1. IrAl [Pm-3m], free-standing 0.57 nm diameter [110] nanowire, 8 atoms per repeat, as Al4Ir4, 300 K, current along the wire: PBEsol on rescaled r2SCAN geometries (remark: not checked against measurements; gapped, so only thermal carriers conduct and the value is very unsure) ballistic conductance 0.127 G₀, ballistic conductance per cross-sectional area 0.0388 ×10¹⁵ S/m², ratio to the bulk's ballistic conductance per area 0.121, ratio to the bulk's conductivity (at the same constant relaxation time) 0.0279
2. Pd2Si [P-62m], free-standing 0.79 nm diameter [0001] nanowire, 12 atoms per repeat, as Pd8Si4, 300 K, current along the wire: RPBE on rescaled r2SCAN geometries (remark: not checked against measurements; very sensitive to the Fermi level) ballistic conductance 2.68 G₀, ballistic conductance per cross-sectional area 0.418 ×10¹⁵ S/m², ratio to the bulk's ballistic conductance per area 0.880, ratio to the bulk's conductivity (at the same constant relaxation time) 0.368
3. nickel monoaluminide [No. 221], suspended 1.71 nm diameter [100]-oriented nanowire, 56 atoms per unit cell, composition Al28Ni28, T = 300 K, transport along the wire axis: RPBE on rescaled r2SCAN geometries (remark: not checked against measurements) ballistic conductance (Fermi level shifted by -0.2 eV) 23.4 G₀, ballistic conductance (Fermi level shifted by -0.1 eV) 23.7 G₀, ballistic conductance (Fermi level shifted by +0.1 eV) 23.0 G₀, ballistic conductance (Fermi level shifted by +0.2 eV) 23.6 G₀
4. Rh [Fm-3m], free-standing 0.98 nm diameter [100] nanowire, 21 atoms per repeat, 300 K, current along the wire: PBEsol on rescaled r2SCAN geometries (remark: not checked against measurements; functionals differ widely on its moments) ballistic conductance (Fermi level shifted by -0.2 eV) 10.5 G₀, ballistic conductance (Fermi level shifted by -0.1 eV) 11.4 G₀, ballistic conductance (Fermi level shifted by +0.1 eV) 9.63 G₀, ballistic conductance (Fermi level shifted by +0.2 eV) 9.93 G₀
5. PtAl [P213], free-standing 1.18 nm diameter [111] nanowire, 64 atoms per repeat, as Al32Pt32, 300 K, current along the wire: DFT-r2SCAN (remark: not checked against measurements; the k-mesh may miscount a channel) ballistic conductance (Fermi level shifted by -0.2 eV) 2.91 G₀, ballistic conductance (Fermi level shifted by -0.1 eV) 2.97 G₀, ballistic conductance (Fermi level shifted by +0.1 eV) 2.51 G₀, ballistic conductance (Fermi level shifted by +0.2 eV) 2.50 G₀
6. cobalt monoaluminide [No. 221], suspended 0.42 nm diameter [111]-oriented nanowire, 6 atoms per unit cell, composition Al3Co3, T = 300 K, transport along the wire axis: DFT-PBEsol (remark: not checked against measurements) ballistic conductance 3.47 G₀, ballistic conductance per cross-sectional area 1.95 ×10¹⁵ S/m², ratio to the bulk's ballistic conductance per area 4.44, ratio to the bulk's conductivity (at the same constant relaxation time) 4.62, share of the ballistic conductance in the majority spin channel 43 %
7. wolfram [No. 229], suspended 1.19 nm diameter [111]-oriented nanowire, longitudinal transport at 300 K, 19 atoms per period: RPBE on rescaled r2SCAN geometries (remark: not checked against measurements) ballistic conductance 17.1 G₀, ballistic conductance per cross-sectional area 1.18 ×10¹⁵ S/m², ratio to the bulk's ballistic conductance per area 1.37, ratio to the bulk's conductivity (at the same constant relaxation time) 0.864
8. RhSi [P213], free-standing 0.75 nm diameter [111] nanowire, 28 atoms per repeat, as Rh14Si14, 300 K, current along the wire: DFT-r2SCAN (remark: not checked against measurements; partly reconstructed from the ideal cut; gapped, so only thermal carriers conduct and the value is very unsure) ballistic conductance 0.128 G₀, ballistic conductance per cross-sectional area 0.0224 ×10¹⁵ S/m², ratio to the bulk's ballistic conductance per area 0.224, ratio to the bulk's conductivity (at the same constant relaxation time) 0.0801
9. Pt [Fm-3m], free-standing 1.72 nm diameter [110] nanowire, 43 atoms per repeat, 300 K, current along the wire: PBEsol + non-self-consistent spin-orbit coupling (remark: not checked against measurements; the k-mesh may miscount a channel) ballistic conductance 36.9 G₀, ballistic conductance per cross-sectional area 1.23 ×10¹⁵ S/m², ratio to the bulk's ballistic conductance per area 0.695, ratio to the bulk's conductivity (at the same constant relaxation time) 0.438
10. titanium(III) nitride [No. 225], suspended 0.94 nm diameter [111]-oriented nanowire, 54 atoms per unit cell, composition Ti27N27, T = 300 K, transport along the wire axis: RPBE on rescaled r2SCAN geometries (remark: not checked against measurements; functionals differ widely on its moments; the k-mesh may miscount a channel) ballistic conductance (Fermi level shifted by -0.2 eV) 3.20 G₀, ballistic conductance (Fermi level shifted by -0.1 eV) 2.08 G₀, ballistic conductance (Fermi level shifted by +0.1 eV) 2.14 G₀, ballistic conductance (Fermi level shifted by +0.2 eV) 1.79 G₀
11. Cu [Fm-3m], free-standing 0.63 nm diameter [110] nanowire, 7 atoms per repeat, 300 K, current along the wire: PBEsol on rescaled r2SCAN geometries (remark: not checked against measurements) ballistic conductance (Fermi level shifted by -0.2 eV) 5.00 G₀, ballistic conductance (Fermi level shifted by -0.1 eV) 5.65 G₀, ballistic conductance (Fermi level shifted by +0.1 eV) 6.00 G₀, ballistic conductance (Fermi level shifted by +0.2 eV) 5.96 G₀
12. rhodium aluminide [No. 221], suspended 1.46 nm diameter [100]-oriented nanowire, 38 atoms per unit cell, composition Al19Rh19, T = 300 K, transport along the wire axis: PBEsol + non-self-consistent spin-orbit coupling on rescaled r2SCAN geometries (remark: not checked against measurements) ballistic conductance 10.7 G₀, ballistic conductance per cross-sectional area 0.492 ×10¹⁵ S/m², ratio to the bulk's ballistic conductance per area 1.03, ratio to the bulk's conductivity (at the same constant relaxation time) 0.813
13. elemental tantalum [No. 229], suspended 0.75 nm diameter [111]-oriented nanowire, longitudinal transport at 300 K, 7 atoms per period: DFT-r2SCAN (remark: not checked against measurements; magnetic here, unlike the bulk, perhaps spuriously; functionals differ widely on its moments) ballistic conductance 5.61 G₀, ballistic conductance per cross-sectional area 0.983 ×10¹⁵ S/m², ratio to the bulk's ballistic conductance per area 0.576, ratio to the bulk's conductivity (at the same constant relaxation time) 0.477, share of the ballistic conductance in the better-conducting spin channel 50 %
14. CoSi [P213], free-standing 0.42 nm diameter [111] nanowire, 10 atoms per repeat, as Co5Si5, 300 K, current along the wire: DFT-r2SCAN (remark: not checked against measurements; partly reconstructed from the ideal cut; a lower magnetic state may have been missed; magnetic here, unlike the bulk, perhaps spuriously) ballistic conductance 0.745 G₀, ballistic conductance per cross-sectional area 0.416 ×10¹⁵ S/m², ratio to the bulk's ballistic conductance per area 6.18, ratio to the bulk's conductivity (at the same constant relaxation time) 9.96, share of the ballistic conductance in the majority spin channel 100 %
15. TiSi2 [Fddd], free-standing 1 nm diameter [001] nanowire, with a the shortest axis and c the longest, 48 atoms per repeat, as Ti16Si32, 300 K, current along the wire: DFT-r2SCAN (remark: not checked against measurements; partly reconstructed from the ideal cut; magnetic here, unlike the bulk, perhaps spuriously; functionals differ widely on its moments; the k-mesh may miscount a channel) ballistic conductance (Fermi level shifted by -0.2 eV) 1.56 G₀, ballistic conductance (Fermi level shifted by -0.1 eV) 1.53 G₀, ballistic conductance (Fermi level shifted by +0.1 eV) 2.43 G₀, ballistic conductance (Fermi level shifted by +0.2 eV) 2.35 G₀
16. scandium trialuminide [No. 221], suspended 0.55 nm diameter [110]-oriented nanowire, 8 atoms per unit cell, composition Al6Sc2, T = 300 K, transport along the wire axis: RPBE on rescaled r2SCAN geometries (remark: not checked against measurements) ballistic conductance (Fermi level shifted by -0.2 eV) 3.00 G₀, ballistic conductance (Fermi level shifted by -0.1 eV) 3.05 G₀, ballistic conductance (Fermi level shifted by +0.1 eV) 4.83 G₀, ballistic conductance (Fermi level shifted by +0.2 eV) 3.59 G₀
17. ruthenium monoaluminide [No. 221], suspended 0.95 nm diameter [100]-oriented nanowire, 16 atoms per unit cell, composition Al8Ru8, T = 300 K, transport along the wire axis: PBEsol on rescaled r2SCAN geometries (remark: not checked against measurements; functionals differ widely on its moments) ballistic conductance 12.9 G₀, ballistic conductance per cross-sectional area 1.41 ×10¹⁵ S/m², ratio to the bulk's ballistic conductance per area 1.10, ratio to the bulk's conductivity (at the same constant relaxation time) 0.767, share of the ballistic conductance in the majority spin channel 46 %
18. molybdenum [No. 229], suspended 0.79 nm diameter [110]-oriented nanowire, longitudinal transport at 300 K, 14 atoms per period: DFT-r2SCAN (remark: not checked against measurements; magnetic here, unlike the bulk, perhaps spuriously) ballistic conductance 5.84 G₀, ballistic conductance per cross-sectional area 0.919 ×10¹⁵ S/m², ratio to the bulk's ballistic conductance per area 0.798, ratio to the bulk's conductivity (at the same constant relaxation time) 0.390, share of the ballistic conductance in the majority spin channel 33 %
19. Os [P63/mmc], free-standing 1.16 nm diameter [10-10] nanowire, 36 atoms per repeat, 300 K, current along the wire: RPBE on rescaled r2SCAN geometries (remark: not checked against measurements; functionals differ widely on its moments) ballistic conductance (Fermi level shifted by -0.2 eV) 7.30 G₀, ballistic conductance (Fermi level shifted by -0.1 eV) 7.98 G₀, ballistic conductance (Fermi level shifted by +0.1 eV) 8.95 G₀, ballistic conductance (Fermi level shifted by +0.2 eV) 9.12 G₀
20. tungsten silicide [No. 139], suspended 0.48 nm diameter [110]-oriented nanowire, 6 atoms per unit cell, composition W2Si4, T = 300 K, transport along the wire axis: PBEsol on rescaled r2SCAN geometries (remark: not checked against measurements; partly reconstructed from the ideal cut; run without spin, though it may be magnetic) ballistic conductance 1.71 G₀, ballistic conductance per cross-sectional area 0.748 ×10¹⁵ S/m², ratio to the bulk's ballistic conductance per area 5.44, ratio to the bulk's conductivity (at the same constant relaxation time) 3.52